{"formula": "melt-quenched amorphous InGaZnO4 (quench rate 3 K/ps)", "case": "O atom (neighbours Ga at 1.85 Å (which has 4 O), Ga at 1.90 Å (3 O), In at 2.16 Å (5 O); 2.93 Å from the defect) at an O vacancy (charge 0; the missing O was bonded to 1 In, 1 Ga and 1 Zn; nearest metals Ga at 1.6 Å, Zn at 1.6 Å, In at 1.9 Å, Ga at 3.5 Å and Ga at 3.6 Å)", "xc": "r²SCAN with half a core hole", "remark": "such values missed their lab check; a learned potential made the glass", "ΔE_onset (O K-edge XAS, relative to the same atom without the defect) [eV]": -0.59, "centre-of-gravity shift of the O K-edge absorption spectrum with respect to the same atom in the defect-free cell [eV]": 0.01}
{"formula": "amorphous In-Ga oxide (In:Ga = 1:2)", "case": "O atom (neighbours Ga at 1.85 Å (which has 4 O), Ga at 1.90 Å (5 O), In at 2.11 Å (5 O); 2.6 Å from the defect) at an O vacancy (charge +2; the missing O was bonded to 3 Ga; nearest metals Ga at 1.8 Å, Ga at 2.1 Å, Ga at 2.8 Å, In at 3.1 Å and Ga at 3.5 Å)", "xc": "r²SCAN with half a core hole", "remark": "such values missed their lab check; a learned potential made the glass", "ΔE_onset (O K-edge XAS, relative to the same atom without the defect) [eV]": 0.42, "centre-of-gravity shift of the O K-edge absorption spectrum with respect to the same atom in the defect-free cell [eV]": 0.27}